Calculated properties

Calculations on the etch step (*NH)2(*O)SiF + HF(g) + NH3(g) → (*NH)2SiF2 + *OH + NH3(g) (HF breaking the Si-O back bond, with NH3 as the proton's relay; NH in place of two of the site's O neighbours) on α-cristobalite SiO2(101) with 4.9 single silanols per nm² (1.63 nm² cell) with r2SCAN+rVV10 (remark: not checked against measurements; a proton is already shared or passed in the adsorbed state) yield a co-adsorption energy of both molecules before reaction (negative if bound) of -1.81 eV.